DFT results

monoclinic HfO2 (space group P21/c), point defect Na_{Hf}, M_tot = 1 μ_B at q = 0, M_tot = 0 μ_B at q = -1, metastable state at q = -1 by DFT-r2SCAN -> mass-weighted atomic displacement between the relaxed 0 and -1 charge states 4.54 amu^½ Å, maximum ionic displacement between the 0 and -1 charge states 0.63 Å
CsCl-type RuAl(110) / about 10 Å of melt-quenched Ta3SiN2 / CsCl-type RuAl(110) junction, lowest-energy of 3 small samples, layers listed bottom to top, close-packed rows parallel by LAK + Landauer transport (remark: the same calculation in r2SCAN missed its lab check on sharp joins of pure metals; a learned potential made the glass) -> specific resistance 4.33 fΩ m², mean reflection coefficient for electrons 85.4 %, Landauer conductance per unit area 0.1973 ×10¹⁵ S/m²
low quartz (SiO2), point defect Os_{Si}, M_tot = 3 μ_B at q = -1, M_tot = 2 μ_B at q = -2, metastable state at q = -1 by HISS -> mass-weighted atomic displacement between the relaxed -1 and -2 charge states 5.95 amu^½ Å, maximum ionic displacement between the -1 and -2 charge states 0.49 Å
La_i in CDO (SiCOH), CH3/Si = 2/3, net charge 0, mean of per-cell minimum-energy sites by DFT-r2SCAN (remark: the glass is a bond-switching model) -> net atomic charge of La from Bader analysis 2.01 e, net spin magnetization 1 μ_B
RuAl (space group Pm-3m), suspended (111)-oriented film, 1.12 nm in thickness,, 13 atomic planes, Al termination on each side, ordered N adsorption on the top surface at 6.5 atoms nm⁻² by DFT-r2SCAN (remark: the adsorbed layer is unstable against desorbing as molecules) -> perpendicular offset Δz of N above the highest-lying atom of the film 0.33 Å, closest contact distance from adsorbed nitrogen to any ruthenium atom 1.89 Å, closest contact distance from adsorbed nitrogen to any aluminum atom 2.14 Å
diamond cubic Si (space group Fd-3m), point defect Cd_{Si}, charge -1, spin 1/2, about Cs symmetry, nucleus: Si with 4 Si at 2.36 Å, 3.72 Å from the atom with the most spin, mean of 2 alike by DFT-HSE06 (remark: sensitive to the k-mesh; the isotropic part lacks core polarization) -> ²⁹Si A-tensor principal component of least magnitude -16.2 MHz, ²⁹Si hyperfine parameter A_2 (principal values ordered by magnitude) -16.9 MHz, silicon-29 hyperfine interaction along the principal axis of strongest coupling -30.9 MHz
ZnO (hexagonal, P63mc) with 2.78% Zr occupancy on the Zn site (1.2×10²¹ cm⁻³), neutral dopants in a periodic supercell, undoped r2SCAN lattice parameters, without SOC by LAK on r2SCAN geometries (remark: the same calculation in HSE06 missed its lab check) -> E_F − E_V 3.041 eV, shift of the absorption edge to higher energy 1.788 eV, optical effective mass of electrons m*_opt 0.572 m0, bare plasma frequency ω_p 2.38 eV
AlN (space group P63mc), I2 stacking fault on (0001), under 2% tensile biaxial strain in the plane, repeated every 49 Å by DFT-r2SCAN (remark: not checked against measurements) -> calculated BGN 0.289 eV, valence band edge shift with respect to the perfect crystal 0.079 eV, conduction-band-edge shift with respect to the defect-free crystal, ΔE_CBM -0.210 eV
4H-SiC (space group P63mc), La on C's site, on the 2b site with 4 Si neighbours at a mean 1.88 Å by G₀W₀@r2SCAN + r2SCAN relaxation energies (remark: less sure for a partly filled d or f shell; an unsure finite-size correction; the host's gap may be too narrow; not converged with the cell's size; not checked against measurements) -> (4+/3+) thermodynamic transition level above the valence band edge 0.43 eV, (3+/2+) thermodynamic transition level above the valence band edge 1.06 eV
amorphous InGaZnO4 of low density (5.24 g/cm³), Zn atom (bonded to 4 O and 1 H; to 4 O without the defect; 1.77 Å from the defect) at interstitial H (charge -1; as H on metal; nearest metals Ga at 1.6 Å, Zn at 1.8 Å, Ga at 3.0 Å, Zn at 3.2 Å and Ga at 3.3 Å) by DFT-r2SCAN (remark: such values missed their lab check; a learned potential made the glass; usually not the lowest form at this charge) -> QCC C_Q for Zn-67 28.7 MHz, EFG asymmetry parameter η 0.11
elementary step *CH3CH2CH → *CH3CH2C + *H over Sc/Si-terminated ScSi(010) (lattice parameters ordered c < a < b) by optB88-vdW//rev-vdW-DF2 (remark: not checked against measurements; the program warned about an electronic state) -> reaction energy E_rxn, non-interacting separate adsorbates -0.24 eV
N DB with two Si back bonds near the Si3N4/(001) Si interface, 0.4 Å into the Si from interface 1, total charge 0, reaction: N• + H2 → N-H + H by RPBE (remark: one path at one site in one model; the released atom ends up bonded, not free; not checked against measurements) -> energy of the separated products relative to the separated reactants 0.97 eV
B at the (10-11)[1-210] symmetric tilt boundary in hexagonal close-packed Ru, interstitial, 1.52 solute atoms/nm² by DFT-r2SCAN -> minimum B-Ru internuclear distance 2.02 Å, boron solute charge by Bader partitioning -0.08 e, solute-induced expansion normal to the boundary (relative to the clean boundary) 0.07 Å
polar orthorhombic ZrO2 (space group 29) with a cation-site Ti fraction of 6.25%, (001) film, -1% biaxial strain, Zr30Ti2O64 SQS cell, single domain, axis 1 = long axis, axis 3 ∥ P (fluorite reference) by DFT (LDA) (remark: not checked against measurements) -> substrate-clamped piezoelectric constant d33,f in the out-of-plane direction -3.98 pm/V
adsorbate-free TiN(100) versus a-Si3N4 with coverages of 4.3 NH2 nm⁻² and 4.3 NH nm⁻², initial uptake of tricarbonyl(trimethylenemethane)ruthenium after the inhibitor CF3COOH (100 Pa; a layer with a one-molecule gap in each cell wherever it stays), precursor pressure of 10 Pa by transition-state theory on r2SCAN+rVV10 (no better than guessing on published processes) (remark: this method missed its lab check on sticking probabilities; first steps on ideal surfaces, not a film's selectivity; one patch of a glass that a learned potential made; the limits are for a further step that takes 1 s or no time; the slab has a lower form; this approach missed its lab check on selectivity; uptake on Si3N4 is rough; uptake on TiN(100) is rough) -> lower end of the estimated range of log10 of the TiN(100) versus Si3N4 uptake-rate ratio at 150 °C -11.1, lower end of the estimated range of log10 of the TiN(100) versus Si3N4 uptake-rate ratio at 250 °C -11.5, lower end of the estimated range of log10 of the TiN(100) versus Si3N4 uptake-rate ratio at 350 °C -11.8, log10(r_TiN(100)/r_Si3N4) upper bound (150 °C) 7.3, log10(r_TiN(100)/r_Si3N4) upper bound (250 °C) 6.1, log10(r_TiN(100)/r_Si3N4) upper bound (350 °C) 4.8
Li2AgSn2 (space group I41/amd), DFT-r2SCAN optimised crystal structure by DFT-HSE06 -> G/A (ballistic) across (001) 0.261 ×10¹⁵ S/m², G/A (ballistic) across (100) 0.368 ×10¹⁵ S/m², G/A (ballistic) across (110) 0.348 ×10¹⁵ S/m², G/A (ballistic) across (101) 0.368 ×10¹⁵ S/m², G/A (ballistic) across (111) 0.348 ×10¹⁵ S/m²
gas-phase ion-pair formation e⁻ + Si(OMe)3(StBu) → Si(OMe)2(StBu)⁺ + OCH3⁻ + e⁻ by r2SCAN-D4//ωB97X-D3(BJ) (remark: not checked against measurements) -> 0 K thermochemical threshold energy 9.27 eV
gas-phase dissociation SiH2(NHMe2) → SiH(NHMe2) + H by ωB97M-V//ωB97X-D3(BJ) (remark: not checked against measurements) -> bond dissociation energy at 0 K 3.39 eV
Si DB (back bonds: 2 Ge, 1 Si) near the HfO2/SiO2/Si0.75Ge0.25(001) interface (Si0.75Ge0.25 pseudomorphic to Si), 0.6 Å into the Si0.75Ge0.25 from interface 4, the lower (001) face of Si0.75Ge0.25 against SiO2, total charge 0, reaction: Si• + HCl → Si-Cl + H by LC-ωPBE (remark: one path at one site in one model; the released atom ends up bonded, not free; not checked against measurements) -> energy of reaction (final minus initial state) -0.24 eV
a free-standing (0001) film of 2 cation layers cut from wurtzite (P63mc) GaN, 2×2 cell, with 3 × (F⁻ added on the positive face and H⁺ added on the negative face) per 35 Å² cell by r2SCAN+rVV10 (remark: not checked against measurements; sensitive to the arrangement of H; the k-mesh can miss a band edge) -> χ (bulk CBM, P⁺ surface) 5.05 eV, χ (bulk CBM, P⁻ surface) 2.12 eV
rock-salt MgO with 1 Be for Mg in 16 formula units, (001) film at -2% biaxial strain, space group Cm, pseudocubic axes a ≤ b by DFT-PBEsol (remark: not checked against measurements; includes local shifts around the defects) -> polar displacement parallel to a averaged over magnesium sites 0.012 Å, mean polar off-centring of magnesium along the b axis 0.012 Å, c component of the average Mg polar displacement 0.021 Å, ionic polarisation using formal charges 9.7 μC/cm2
the gas-phase dissociative ionization e⁻ + LaCl3(NH3) → LaCl2(NH3) + Cl⁺ + 2 e⁻ by r2SCAN-D4//ωB97X-D3(BJ) (remark: not checked against measurements) -> 0 K thermochemical threshold energy 18.52 eV
Mg-substituted rutile TiO2 (8-f.u. supercell, 1 Mg_Ti, 1 oxygen vacancy), film orientation: (001), biaxial strain: +2%, space group: Cm, configuration: lowest in energy found, axes: ideal rutile cell with a ≤ b by r2SCAN+rVV10 (remark: this method missed its lab check; functionals disagree on whether it's polar; the cell is polar, so this may be a frozen ferroelectric's response; r2SCAN+rVV10 missed a lab check of how strain shifts anatase's soft mode; undoped rutile TiO2 comes out much too soft) -> ω_soft (E ∥ a) 27 cm⁻¹, wavenumber of the soft transverse optical phonon polarised along b 27 cm⁻¹, soft-mode frequency (E ∥ c) 100 cm⁻¹, fraction of the a-axis ionic permittivity due to the soft mode 0.17, soft-mode dielectric strength normalised to the sum over all polar phonons (E ∥ b) 0.17, relative weight of the soft mode in the phonon part of the permittivity (E ∥ c) 0.39
neutral Ca atom interacting with a neutral Os atom in vacuum, lowest state identified, atoms colliding head-on, vs. initial relative kinetic energy by scalar-relativistic CCSD(T) (remark: not checked against measurements; lacks spin-orbit coupling, which matters here) -> r_min at 3 eV 1.755 Å, r_min at 10 eV 1.535 Å, r_min at 30 eV 1.321 Å, r_min at 100 eV 1.069 Å